Computed values

HSE predicts that Nb on Hf's site next to interstitial F in monoclinic HfO2 (space group P21/c) (in its lowest form at each charge) (remark: not checked against measurements) has a ΔEf (q = 0) at a hydrostatic volume change ΔV/V0 = -1.5% of -10 meV, a ΔEf (q = 0) at a hydrostatic volume change ΔV/V0 = +1.5% of 16 meV, a ΔE_form (-2% biaxial strain, (001) plane, q = 0) of -180 meV, a ΔE_form (+2% biaxial strain, (001) plane, q = 0) of 96 meV, a ΔEf (q = 0) at -1% strain under uniaxial stress along [100] of -47 meV and a ΔEf (q = 0) at +1% strain under uniaxial stress along [100] of 33 meV.